DFT results

optB88-vdW run on trigonal Sn₃Zn₆Ba₂ (space group P31m, no. 157), Cs_{Ba} defect, 1/6 substitution finished: N(E) within ~0.4 eV of EF = 0.270 states/eV per atom
r2SCAN run on tetragonal InPu (101) surface (space group P4/mmm, no. 123), 10.5 Å thick (remark: doubtful: it includes the strain energy of another functional's geometry) finished: surface energy = 0.78 J m⁻²
MACE-MPA-0 (machine-learned potential) run on tetragonal AuHfN (100) surface (space group I4/mmm, no. 139), 7.7 Å thick finished: surface energy = 1.41 J m⁻²
mBJ run on zircon-type scandium orthovanadate (space group I4₁/amd, no. 141), Se_{V} defect, 1/6 substitution finished: net spin magnetic moment per cell = 1 μ_B, largest local spin magnetic moment μ_spin = 0.173 μ_B